| Crystal | Symmetry | Theory | Formation energy [eV per atom] | lab value |
|---|---|---|---|---|
| TiCu₂Au intermetallic | Fm-3m, no. 225 | r2SCAN | -0.19 | - |
| yttrium copper selenide Y₄CuSe₃ | Cmmm, no. 65 | r2SCAN | -1.58 | - |
| ScInGeBr6 | P312 | r2SCAN+rVV10 | -1.19 | - |
| sodium thallium beryllium fluoride NaTlBeF₄ | P2₁/m, no. 11 | r2SCAN+rVV10 | -2.95 | - |
| LiLa2CuO2S2 | P-4m2 | r2SCAN | -2.51 | - |
| C₂₄H₃₂FeN₂O₁₀ | P-1, no. 2 | r2SCAN+rVV10 | -0.41 | - |
| barium hafnium vanadium sulfide Ba₂HfVS₆ | Fm-3m, no. 225 | r2SCAN | -1.81 | - |
| V3Ru | Immm | r2SCAN | -0.34 | - |
| scandium germanide Sc₅Ge₄ | C2/m, no. 12 | r2SCAN | -0.84 | - |
| Ca2Rh2Ga3Sn | Cm | r2SCAN | -0.69 | - |
| cobalt protactinium tin oxide CoPa₂SnO₈ | Cmmm, no. 65 | r2SCAN+U | -2.94 | - |
| ordered Ta₀.₅Nb₁.₅Ga | Cmmm, no. 65 | r2SCAN | -0.28 | - |
| LaGdCu₂O₂Te₂ | P4mm, no. 99 | r2SCAN | -2.03 | - |
| cobalt silicide CoSi₆₄ | P-43m, no. 215 | r2SCAN | 0.02 | - |
| K₂CoCl₂F₄ | C2/m, no. 12 | r2SCAN+U | -2.08 | - |
| PrNdO2Br2 | P4mm | r2SCAN+rVV10 | -3.20 | - |
| Zn3Sb2(NH3)12S8·2NH3 | P-1 | r2SCAN+rVV10 | -0.42 | - |
| Sr₂Rh₂Al₃ intermetallic | C2/m, no. 12 | r2SCAN | -0.67 | - |
| Gd₂Mn₃Sb₄S₁₂ | P-1, no. 2 | r2SCAN | -1.01 | - |
| cobalt indium tin oxide Co₂InSnO₆ | R3, no. 146 | r2SCAN+U | -1.59 | - |
| rubidium hexachloroplatinate(IV) | Fm-3m, no. 225 | r2SCAN+rVV10 | -1.55 | formation enthalpy = -1245.6 kJ/mol (298 K) |
| lanthanum rhodium arsenide La₃Rh₇As₄ | C2/m, no. 12 | r2SCAN | -0.93 | - |
| VS₄Br | C2/c, no. 15 | r2SCAN+rVV10 | -0.54 | - |
| Cu2Cr3HfSe8 | R-3m | r2SCAN | -0.86 | - |